| Crystal | System | Functional | Remark | Ionization energy [eV] |
|---|---|---|---|---|
| CrMoO6 | sheet, +1% biaxial strain in its plane | LDA+U | doubtful | 8.81 |
| NiCuO₄ | sheet, biaxial in-plane strain ε = +3% | PBE+U | - | 7.90 |
| ordered MoS₁.₅Se₀.₅ | sheet | DFT (PBEsol) | doubtful | 5.97 |
| La₂SSe₂ | sheet | DFT (PBE) | - | 6.79 |
| InSe | sheet | HSE06@PBE | - | 6.43 |
| NbNaCl₆ | sheet, biaxial in-plane strain ε = +1.5% | HSE06@PBE | - | 8.67 |
| BaGeO₂ | sheet, same cell size and shape as PbGeO₂ | DFT (PBE) | - | 3.07 |
| WMoSe4 | sheet | rev-vdW-DF2 | - | 5.44 |
| GaInSSe | sheet | PBE+D4 | - | 5.89 |
| AuGaBr4 | sheet | HSE06 hybrid DFT | - | 6.29 |
| GeTaVS6 | sheet, +3% uniaxial strain in its plane, at right angles to a shortest lattice vector | DFT (PBE) | - | 5.73 |
| InTe | sheet, in-plane uniaxial ε = +0.5%, ⊥ shortest lattice translation | DFT (PBE) | - | 5.41 |
| Bi2In2SeTe5 | sheet | DFT (PBE) | doubtful | 5.12 |
| ZrSn2PtSe8 | sheet | r2SCAN meta-GGA | - | 6.00 |
| Sn₂ZrS₆ | sheet, biaxial in-plane strain ε = +1% | LAK | - | 7.21 |
| SnO | sheet, +1.2% uniaxial strain along a shortest lattice vector | r2SCAN meta-GGA | - | 5.68 |
| In₂SbCl | sheet | DFT (PBEsol) | doubtful | 4.87 |
| CoCl₂ | sheet, uniaxial ε = -0.75% along the shortest lattice translation | r2SCAN meta-GGA | - | 6.92 |
| GaHO₂ | sheet, same cell size and shape as AuHO₂ | PW91 | - | 6.08 |
| In₆Se₅S | sheet, uniaxial ε = -2% along the shortest lattice translation | r2SCAN meta-GGA | - | 6.33 |
| Bi₃SbTe₆ | sheet | MS2 | - | 5.30 |
| GeBi₂Te₄ | sheet, uniaxial ε = +1% along the shortest lattice translation | PW91 | doubtful: the k-points may have missed a band edge, or a crossing of bands | 5.21 |
| PtSnSe₄ | sheet | DFT (PBE) | - | 5.50 |
| Sb2Te3 | sheet | PBE+D3(BJ) | - | 4.91 |
| CdF₂ | sheet, uniaxial ε = +3.2% along the shortest lattice translation | DFT (PBE) | - | 8.69 |
| GeSe | sheet, uniaxial ε = +0.8% along the shortest lattice translation | HSE06@PBE | - | 4.43 |
| Bi₃AsSe₆ | sheet, uniaxial ε = +4.8% along the shortest lattice translation | DFT (PBE) | doubtful | 5.91 |
| GeSnS₂Se₂ | sheet, uniaxial ε = +1.2% along the shortest lattice translation | r2SCAN meta-GGA | - | 6.35 |
| PbMgO₂ | sheet, biaxial in-plane strain ε = +1% | HSE06@PBE | doubtful | 5.07 |
| ZrSSe | sheet, biaxial in-plane strain ε = +3% | WC | doubtful | 5.96 |
| WPCl | sheet, biaxial in-plane strain ε = +4% | HSE06@PBE | doubtful | 6.37 |
| ordered W₀.₅Mo₀.₅S₂ | sheet | r2SCAN meta-GGA | - | 6.00 |